| Formula | Symmetry | System | Method | Half the trace of the surface stress tensor (tensile positive) [N/m] |
|---|---|---|---|---|
| BaPtGe3(100) surface | I4mm, No. 107 | outermost layer BaPtGe3, subsurface BaPtGe3 | r2SCAN | 1.6 |